DFT results

Within r2SCAN+rVV10, the reaction B-O-H* + SiCl4 → B-O-SiCl3* + HCl (next cycle's ligand exchange; following O-H* + BCl3 → O-BCl2* + HCl and then O-BCl2* + H2O → O-BCl(OH)* + HCl and then O-BCl(OH)* + H2O → O-B(OH)2* + HCl; the grafted B is bonded to one O of the surface) on α-cristobalite SiO2(101) with a single-silanol density of 4.9 nm⁻² (slab area 1.63 nm² per cell) is found to have a newly formed Si–O bond distance in the final state of 1.60 angstrom.